formula	space group	method	DOS within ~0.2 eV of E$_F$ [states/eV per atom]
tetragonal BaNi2As2	I4/mmm	DFT-PBE	0.749